Computed values

When In on Hf's site next to Y on Hf's site in monoclinic HfO2 in P21/c (charge -1, spin 1/2, about C1 symmetry, nucleus: O with 4 Hf at 2.14 to 2.26 Å, 2.69 Å from the atom with the most spin) is calculated with HSE (remark: this charge is never the stable one), the N_p↑ − N_p↓ in the atom's PAW sphere is 0.022 electrons.
We ran HSE on Cl on O's site next to Mg on Ga's site in β-Ga2O3 in C2/m (charge +1, spin 1/2, on the O site with 3 Ga at a mean 1.91 Å and the Ga site with 6 O at a mean 2.00 Å, about C1 symmetry, nucleus: O with 2 Ga at 1.82 Å and 1 Mg at 1.95 Å, 2.82 Å from the atom with the most spin) and found that its N_p↑ − N_p↓ in the atom's PAW sphere is 0.029 electrons.